First-principles data

AuK2Rb2Br2Cl (space group P2/m) by hybrid DFT (HSE06) (remark: doubtful) -> mh* (harmonic average over directions) 1.884 m₀
Al6Si5 (space group R-3c), uniaxially strained by +1% along [0001] by MVS -> mh* (harmonic average over directions) 0.367 m₀
BiAg2SbO4 (space group C2), in the K2BiSbO4 lattice by hybrid DFT (HSE06) (remark: doubtful) -> mh* (harmonic average over directions) 1.598 m₀
Al2SSe2 (space group I41md), -2.4% uniaxial strain along [110] by MGGAC -> mh* (harmonic average over directions) 0.754 m₀
C12H16NiO2Se8 (space group P-1) by TM (remark: doubtful) -> mh* (harmonic average over directions) 2.100 m₀
mercury(II) molybdate (HgMoO4) (space group P2/c) by DFT-PBEsol -> mh* (harmonic average over directions) 0.977 m₀, 50th-percentile optical transition energy 4.515 eV
C5H9NO6S (space group P-1), +3% strain along [001], no Poisson relaxation by rVV10 (remark: doubtful) -> mh* (harmonic average over directions) 5.154 m₀
ScInGaAlS6 (space group R3) by DFT (r2SCAN) -> mh* (harmonic average over directions) 0.528 m₀, Hill-averaged shear modulus GH 31.98 GPa, Hill-averaged Young's modulus 83.70 GPa, C11 131.8 GPa, C12 60.40 GPa
GeSi5 (space group C222), (001) in-plane biaxial strain of -1.5% by DFT (r2SCAN) -> mh* (harmonic average over directions) 0.201 m₀, strain energy per atom 5.349 meV atom⁻¹, mean in-plane stress σ∥ (positive = tensile) -2.809 GPa
In5AlP4Sb2 (space group Pmm2) by DFT (r2SCAN) -> mh* (harmonic average over directions) 0.135 m₀
AlGaCu2S4 (space group I-4), uniaxially strained by +1.5% along [110] by DFT (r2SCAN) -> mh* (harmonic average over directions) 0.676 m₀, strain energy per atom 1.232 meV atom⁻¹, uniaxial stress σ (positive in tension) 1.522 GPa
LaSH (space group P-6m2) by PBEsol+D3(BJ) -> mh* (harmonic average over directions) 0.411 m₀